- NH₂/NH-terminated β-Si₃N₄(0001) (6.0 NH₂ nm⁻², 6.0 NH nm⁻²), band of the antisymmetric N-H stretch of hydrogen-bonded NH2 bonded to Si (one mode per cell) at the reacting site after the step N-H* + MoCl5 → N-MoCl4* + HCl, in-plane cell area of 1.5 nm²: rev-vdW-DF2 (remark: not checked against measurements; the product may have lower forms) per-cell infrared absorption intensity for light polarized normal to the surface 18 km/mol
- gaseous HOSFO: ωB97M-V//ωB97X-D3(BJ) (remark: not checked against measurements) adiabatic electron affinity (anion is a weakly bound complex of fragments) 2.05 eV
- amorphous gallium zinc oxide (Ga:Zn = 1:2 in atomic ratio) with interstitial hydrogen, structure 2, 156 atoms per cell: r²SCAN (remark: a learned potential made the glass; not checked against measurements) average energy across every O site relative to the most stable form found, +1 charge state 1.17 eV, energy standard deviation across all O sites, charge +1 0.42 eV
- amorphous SiBCN with 8% H (modelled as Si28B24N54C8H10), reaction B-N + NH3 → B-NH2 + H-N of one molecule with one B-N bond, at one 1.46 Å bond picked for a low transition state, with the attacked B bonded to 1 N and 2 C, and the leaving N to 1 B and 2 Si at angles of 98° and 130° to the bond, with the molecule beside it, before it reacts: r²SCAN+rVV10 (remark: the glass is a bond-switching model) B–N distance (attacked atom to leaving atom) 1.51 Å, distance of the molecule's nitrogen atom from the attacked boron atom 1.60 Å, d(N_molecule–H_transferred) 1.02 Å, d(N_leaving–H_transferred) 2.30 Å